Simulation summary

Y2Ge2O5 (P-3m1, trigonal); rVV10; harmonic average of the effective mass of holes over crystal directions 1.811 m_e
TiPt3Si4 (titanium platinum silicide) (Pm, monoclinic), -1.5% equibiaxial strain in (001); r2SCAN meta-GGA; cell volume per atom 15 Å³/atom
Sb4SeTe5 (P1), -0.5% biaxial strain in the (010) plane; r²SCAN+D3(BJ); cell volume per atom 32 Å³/atom
La2BiFeO6 (lanthanum bismuth iron oxide) (P-6m2, hexagonal); RPBE; magnetic moment per atom 0.5 μ_B/atom